r²SCAN gives a free-standing [010] NW (diameter 0.74 nm) of iridium monosilicide (IrSi) [Pnma] (10-atom Ir<sub>5</sub>Si<sub>5</sub> repeat unit, axial transport at 300 K) (remark: not checked against measurements; magnetic here, unlike the bulk, perhaps spuriously; functionals differ widely on its moments; its moments gain little, and may vanish with more k-points) a Sharvin conductance of 2.97 G₀, a Sharvin conductance per unit area of 0.528 ×10¹⁵ S/m², a specific ballistic conductance (G/A) divided by its bulk value of 0.775, a conductivity ratio σ/σ<sub>bulk</sub> assuming equal, constant relaxation times of 0.462 and a ratio of majority-spin to total ballistic conductance of 59 %.
RPBE on rescaled r2SCAN geometries predicts that a free-standing 1.18 nm diameter [111] nanowire of PtAl [P213] (64 atoms per repeat, as Al32Pt32, 300 K, current along the wire) (remark: not checked against measurements; the k-mesh may miscount a channel) has a Sharvin conductance of 3.65 G₀, a Sharvin conductance per unit area of 0.250 ×10¹⁵ S/m², a specific ballistic conductance (G/A) divided by its bulk value of 1.08 and a conductivity ratio σ/σ<sub>bulk</sub> assuming equal, constant relaxation times of 0.471.
r2SCAN on rescaled PBEsol geometries gives a free-standing [111] NW (diameter 0.56 nm) of cobalt (Co) [Fm-3m] (14 atoms per unit cell, T = 300 K, transport along the wire axis) (remark: not checked against measurements; a lower magnetic state may have been missed) a ballistic conductance for a Fermi level shift of -0.2 eV of 2.45 G₀, a ballistic conductance for a Fermi level shift of -0.1 eV of 2.67 G₀, a ballistic conductance for a Fermi level shift of +0.1 eV of 2.42 G₀ and a ballistic conductance for a Fermi level shift of +0.2 eV of 3.22 G₀.
RPBE on rescaled r2SCAN geometries predicts that a free-standing [100] NW (diameter 1.26 nm) of molybdenum (Mo) [Im-3m] (25 atoms per unit cell, T = 300 K, transport along the wire axis) (remark: not checked against measurements) has a Sharvin conductance of 23.0 G₀, a Sharvin conductance per unit area of 1.41 ×10¹⁵ S/m², a specific ballistic conductance (G/A) divided by its bulk value of 1.13 and a conductivity ratio σ/σ<sub>bulk</sub> assuming equal, constant relaxation times of 0.746.
PBEsol on rescaled r2SCAN geometries predicts that a free-standing [100] NW (diameter 0.61 nm) of nickel disilicide (NiSi<sub>2</sub>) [Fm-3m] (12-atom Ni<sub>4</sub>Si<sub>8</sub> repeat unit, axial transport at 300 K) (remark: not checked against measurements; partly reconstructed from the ideal cut; run without spin, though it may be magnetic) has a Sharvin conductance of 2.60 G₀, a Sharvin conductance per unit area of 0.694 ×10¹⁵ S/m², a specific ballistic conductance (G/A) divided by its bulk value of 1.26 and a conductivity ratio σ/σ<sub>bulk</sub> assuming equal, constant relaxation times of 0.570.
RPBE on rescaled r2SCAN geometries predicts that a free-standing [100] NW (diameter 1.15 nm) of rhodium silicide (RhSi) [P2<sub>1</sub>3] (38-atom Rh<sub>19</sub>Si<sub>19</sub> repeat unit, axial transport at 300 K) (remark: not checked against measurements) has a ballistic conductance for a Fermi level shift of -0.2 eV of 3.73 G₀, a ballistic conductance for a Fermi level shift of -0.1 eV of 3.82 G₀, a ballistic conductance for a Fermi level shift of +0.1 eV of 3.40 G₀ and a ballistic conductance for a Fermi level shift of +0.2 eV of 3.62 G₀.
RPBE on rescaled r2SCAN geometries gives a free-standing 1.29 nm diameter [100] nanowire of NiAl [Pm-3m] (32 atoms per repeat, as Al16Ni16, 300 K, current along the wire) (remark: not checked against measurements) a Sharvin conductance of 15.1 G₀, a Sharvin conductance per unit area of 0.861 ×10¹⁵ S/m², a specific ballistic conductance (G/A) divided by its bulk value of 0.891 and a conductivity ratio σ/σ<sub>bulk</sub> assuming equal, constant relaxation times of 0.575.
RPBE on rescaled r2SCAN geometries predicts that a free-standing [100] NW (diameter 0.84 nm) of iridium (Ir) [Fm-3m] (15 atoms per unit cell, T = 300 K, transport along the wire axis) (remark: not checked against measurements; the relaxation wasn't fully converged; functionals differ widely on its moments) has a Sharvin conductance of 8.75 G₀, a Sharvin conductance per unit area of 1.20 ×10¹⁵ S/m², a specific ballistic conductance (G/A) divided by its bulk value of 0.595, a conductivity ratio σ/σ<sub>bulk</sub> assuming equal, constant relaxation times of 0.196 and a ratio of majority-spin to total ballistic conductance of 48 %.
RPBE on rescaled r2SCAN geometries gives a free-standing [111] NW (diameter 1.24 nm) of niobium (Nb) [Im-3m] (19 atoms per unit cell, T = 300 K, transport along the wire axis) (remark: not checked against measurements; functionals differ widely on its moments) a ballistic conductance for a Fermi level shift of -0.2 eV of 16.7 G₀, a ballistic conductance for a Fermi level shift of -0.1 eV of 16.9 G₀, a ballistic conductance for a Fermi level shift of +0.1 eV of 15.0 G₀ and a ballistic conductance for a Fermi level shift of +0.2 eV of 15.7 G₀.
r²SCAN gives a free-standing 0.76 nm diameter [100] nanowire of TiSi [Pnma] (20 atoms per repeat, as Ti10Si10, 300 K, current along the wire) (remark: not checked against measurements; magnetic here, unlike the bulk, perhaps spuriously; functionals differ widely on its moments) a ballistic conductance for a Fermi level shift of -0.2 eV of 0.839 G₀, a ballistic conductance for a Fermi level shift of -0.1 eV of 1.43 G₀, a ballistic conductance for a Fermi level shift of +0.1 eV of 1.62 G₀ and a ballistic conductance for a Fermi level shift of +0.2 eV of 2.15 G₀.
PBEsol on rescaled r2SCAN geometries gives a free-standing 0.8 nm diameter [110] nanowire of W [Im-3m] (14 atoms per repeat, 300 K, current along the wire) (remark: not checked against measurements; functionals differ widely on its moments; the k-mesh may miscount a channel) a Sharvin conductance of 6.31 G₀, a Sharvin conductance per unit area of 0.991 ×10¹⁵ S/m², a specific ballistic conductance (G/A) divided by its bulk value of 1.09 and a conductivity ratio σ/σ<sub>bulk</sub> assuming equal, constant relaxation times of 0.326.
RPBE on rescaled PBEsol geometries predicts that a free-standing [100] NW (diameter 0.45 nm) of cobalt aluminide (CoAl) [Pm-3m] (4-atom Al<sub>2</sub>Co<sub>2</sub> repeat unit, axial transport at 300 K) (remark: not checked against measurements) has a Sharvin conductance of 2.45 G₀, a Sharvin conductance per unit area of 1.15 ×10¹⁵ S/m², a specific ballistic conductance (G/A) divided by its bulk value of 2.46, a conductivity ratio σ/σ<sub>bulk</sub> assuming equal, constant relaxation times of 2.80 and a ratio of majority-spin to total ballistic conductance of 41 %.